Calculations on SrBa₄O₅ (#87) with r²SCAN+D4 (remark: doubtful) yield an electron effective mass m* of 0.52 m_e.
Calculations on Mg2SeTe (R-3m) with DFT-LDA yield an electron effective mass m* of 0.24 m_e.
Calculations on ZrAu₂Cs₂S₃Se (#1) with optB88-vdW yield an electron effective mass m* of 0.29 m_e.
Calculations on MgSiO3 (P21/m) with rVV10 yield an electron effective mass m* of 0.43 m_e.
Calculations on RhAgZnH₆ (#216) with optB88-vdW yield an electron effective mass m* of 0.69 m_e.
Calculations on YSi2TaS8 (I-4m2) with r²SCAN yield an electron effective mass m* of 1.12 m_e.
With optB88-vdW, we obtain for Sr₃BaC₈ (#5) an electron effective mass m* of 0.55 m_e.
Calculations on Au₃K₃P₂ (#166) with GAM (remark: doubtful) yield an electron effective mass m* of 0.37 m_e.
Calculations on ZnMgCdSSe₂ (#9) with GGA-PBEsol yield an electron effective mass m* of 0.14 m_e.
With r²SCAN, we obtain for RaTe₃ (#113) an electron effective mass m* of 0.69 m_e.
Calculations on MgFr₂H₄ (#139) with SOGGA yield an electron effective mass m* of 0.35 m_e.
With sX-LDA, we obtain for PdK₂H₂ (#139) an electron effective mass m* of 0.34 m_e.